{"compound": "Mg3ZnAl", "space_group": "C2/m, monoclinic", "system": "(110) face, t_film = 16.7 Å", "method": "r²SCAN", "surface energy per unit area [J m⁻²]": 0.8}
{"compound": "LiWF6", "space_group": "Fm-3m, cubic", "system": "Cl_F defect, 1 of 24 replaced", "method": "GGA-PBEsol", "avg. dopant–NN distance (2 neighbors) [Å]": 2.400, "per-atom volume change ΔV/V_0 [%]": 2.574}
{"compound": "Zr2CoS4", "space_group": "Cm, monoclinic", "system": "(010) face, t_film = 5.4 Å", "method": "r²SCAN", "magnetic moment [μB/atom]": 0.3}
{"compound": "PtPdAl", "space_group": "Pnma", "system": "Hg substituting for Al, 1 in 8", "method": "SG4", "density of electronic states g(E) within roughly 0.4 eV on either side of the Fermi level [states/eV per atom]": 0.360}
{"compound": "Co2AgAl", "space_group": "P3m1", "system": "(11-20) surface, 6.7 Å film", "method": "r²SCAN+rVV10", "magnetic moment [μB/atom]": 0.9}
{"compound": "LaCoN3", "space_group": "C2/m, monoclinic", "system": "(010) face, t_film = 4.0 Å", "method": "HSE06", "electron affinity (EA) [eV]": 2.1}
{"compound": "Ga6AlP5As2", "space_group": "Cm, monoclinic", "system": "V_P^0 defect (site 5 of 5), supercell of 42 atoms", "method": "GGA-PBEsol", "remark": "doubtful: the moment doesn't fit the electron count, so bands are partly filled on this k-mesh", "M_tot per cell [Bohr magnetons]": 0.888, "maximum local spin moment [Bohr magnetons]": 0.110}
{"compound": "In3Ga4AlAs8", "space_group": "Amm2, orthorhombic", "system": "V_In^0 defect (site 2 of 3), 32 atoms per supercell, pure elements as reference", "method": "HSE06", "remark": "doubtful: it includes the strain energy of another functional's geometry", "ΔE_f [eV]": 4.1}
{"compound": "Y5N", "space_group": "R-3m, rhombohedral", "method": "GGA-PBEsol", "remark": "without LO-TO splitting", "maximum zone-center phonon frequency (no LO-TO splitting) [1/cm]": 386}
{"compound": "BiSb5Se4S2Te3", "space_group": "P1", "method": "PET-OMat-S+D3(BJ) (machine-learned potential)", "G_VRH [GPa]": 17.19, "E_VRH [GPa]": 44.09, "maximum zone-centre phonon frequency ω_max of the modelled cell [1/cm]": 218.3, "excess enthalpy over a mechanical mixture of P-1 Bi6Se4S2Te3 and P-1 Sb6Se4S2Te3 [meV atom⁻¹]": -0.089, "isotropic Poisson ratio (VRH)": 0.282}
{"compound": "BaLa2O4", "space_group": "Fd-3m, cubic", "system": "Rb_Ba defect, 1 of 4 replaced", "method": "HSE06", "computed max. energy gap near E_F [eV]": 4.939, "computed energy gap between occupied and unoccupied states [eV]": 0.000}
{"compound": "Mg3LaY2Ir3", "space_group": "Amm2, orthorhombic", "method": "PET-OMat-S (machine-learned potential)", "G_VRH [GPa]": 38.56, "E_VRH [GPa]": 100.8, "isotropic Poisson ratio (VRH)": 0.307, "polycrystalline longitudinal sound velocity [km/s]": 4.074, "isotropic aggregate V_S [km/s]": 2.149, "θ_D from the mean sound velocity [K]": 257.8}
{"compound": "Co7Pt3", "space_group": "C2/m", "method": "GGA-PBEsol", "atomic volume [Å^3/atom]": 12}
{"compound": "In6AlSb7", "space_group": "R3", "method": "GGA-PBEsol", "computed energy gap between occupied and unoccupied states [eV]": 0.019}
{"compound": "GaAlAs2", "space_group": "P1, triclinic", "method": "HSEsol", "computed max. energy gap near E_F [eV]": 1.735, "computed energy gap between occupied and unoccupied states [eV]": 1.735}
{"compound": "powellite (calcium molybdate)", "system": "Co_Mo defect, 1 of 4 replaced", "method": "HSE06", "computed energy gap between occupied and unoccupied states [eV]": 2.068, "M_tot per cell [Bohr magnetons]": 3, "maximum local spin moment [Bohr magnetons]": 1.891}
{"compound": "TaNb7As2P6", "space_group": "Cm, monoclinic", "method": "r²SCAN", "a-axis length [Å]": 15.35, "unit-cell edge length b [Å]": 3.356, "c lattice constant [Å]": 12.00}
{"compound": "PtTa2Te2Se4", "space_group": "C2/m, monoclinic", "method": "optPBE-vdW", "computed band-gap energy [eV]": 0.0}
{"compound": "EuAgSeF", "system": "thin (101)-oriented layer, ~11 Å thick, outermost Se replaced by Te", "method": "HSE06", "remark": "doubtful", "electron affinity (EA) [eV]": 3.8}
{"compound": "IrGe4", "space_group": "P3121", "system": "Na substituting for Ge (site 2 of 3), 1 in 24", "method": "HSE06", "density of electronic states g(E) within roughly 0.4 eV on either side of the Fermi level [states/eV per atom]": 0.218}
{"compound": "aluminum tetraoxycarbide", "space_group": "Cmc21, orthorhombic", "system": "Pb_Al defect (site 3 of 3), x_Pb = 12.5%", "method": "r²SCAN+SOC", "M_tot per cell [Bohr magnetons]": 0.992, "maximum local spin moment [Bohr magnetons]": 0.282, "largest absolute orbital contribution to an atom's magnetic moment [Bohr magnetons]": 0.003}
{"compound": "BaCaBiBr", "space_group": "R-3m, rhombohedral", "system": "(10-11) face, t_film = 13.5 Å", "method": "optB88-vdW", "remark": "doubtful: it includes the strain energy of another functional's geometry", "surface energy per unit area [J m⁻²]": 0.6}
{"compound": "BaNbRhO6", "space_group": "P312, trigonal", "system": "(11-20) face, t_film = 10.5 Å", "method": "LDA", "magnetic moment [μB/atom]": 0.1}
{"compound": "Pt2Pd2Sn", "space_group": "C2/m, monoclinic", "method": "rev-vdW-DF2", "density of electronic states g(E) within roughly 0.2 eV on either side of the Fermi level [states/eV per atom]": 0.629}
{"compound": "InGaSe2", "space_group": "P3m1, trigonal", "system": "freestanding sheet, 1-layer slab", "method": "r²SCAN+D3(BJ)", "computed lowest direct bandgap [eV]": 2.103}
{"compound": "MnRu3Ga2", "space_group": "P2/m, monoclinic", "method": "AM05", "computed band-gap energy [eV]": 0.0}
{"compound": "In4S2Se3Te", "system": "V_Se^0 defect (site 2 of 3) in a sheet, supercell of 20 atoms", "method": "r²SCAN+SOC", "remark": "doubtful", "electron affinity (EA) [eV]": 5.4}
{"compound": "SnGeSSe", "space_group": "Pmmn, orthorhombic", "system": "(100) face, t_film = 9.9 Å", "method": "PET-OMat-S (machine-learned potential)", "surface energy per unit area [J m⁻²]": 0.4}
{"compound": "HfZr3O8", "space_group": "I-42m, tetragonal", "method": "GGA-PBEsol", "computed band-gap energy [eV]": 4.1}
{"compound": "NaFeH3", "space_group": "P63/mmc, hexagonal", "method": "PET-OMat-S (machine-learned potential)", "atomic volume [Å^3/atom]": 10}
{"compound": "Ta3V3CrGa", "space_group": "R3, rhombohedral", "method": "r²SCAN", "bulk modulus K [GPa]": 198}
{"compound": "Sn3BiTe4", "space_group": "R-3m, rhombohedral", "system": "(10-10) face, t_film = 5.3 Å", "method": "GGA-PBEsol", "density of electronic states g(E) within roughly 0.2 eV on either side of the Fermi level [states/eV per atom]": 0.310}